{"formula": "Ba₂PdUS₆", "sg": "#12", "xc": "r2SCAN+rVV10", "formation energy per atom [eV per atom]": -1.61}
{"formula": "NbVO₄", "sg": "#88", "xc": "r2SCAN+U", "electron effective mass for density of states calculations [m₀]": 4.1, "effective DOS Nc (T = 300 K) [cm⁻³]": 2.1e+20, "energy of the next same-spin conduction band above the lowest conduction band [eV]": 0.00, "energy of the opposite-spin conduction band minimum above the CBM [eV]": 0.31, "valence-band hole effective mass [m₀]": 2.3, "hole density-of-states effective mass [m₀]": 3.4}
{"formula": "Y₂MgRu", "sg": "#123", "xc": "r²SCAN", "ε2 at 3 eV excluding the intraband (Drude) term": 9.4, "ε2 at 5 eV excluding the intraband (Drude) term": 7.0}
{"formula": "Ho₅Mg₂₄", "sg": "#217", "xc": "r²SCAN", "Mg–Mg nearest-neighbor distance [Å]": 2.86, "first-neighbor distance r(Ho–Mg) [Å]": 3.22}
{"formula": "Mg₆GaAl₂", "sg": "#15", "xc": "r²SCAN", "real permittivity ε′ at 633 nm": -33, "imaginary part of the dielectric function at 633 nm": 21}
{"formula": "La6FeAg2", "sg": "P21/c", "xc": "r²SCAN", "density of states at the Fermi energy [per eV per atom]": 1.07}
{"formula": "BaAu₂", "sg": "#141", "xc": "r²SCAN", "number of 5p electrons per barium atom in filled states": 6.0, "Ba 5p-band center vs. EF (occupied states) [eV]": -14.11, "number of 5d electrons per gold atom in filled states": 9.8, "Au 5d-band center vs. EF (occupied states) [eV]": -4.47}
{"formula": "Mg₅Au₆In", "sg": "#71", "xc": "r²SCAN", "average Bader volume of Mg [Å³]": 5.7, "average Bader volume of Au [Å³]": 28.0, "average Bader volume of In [Å³]": 18.0}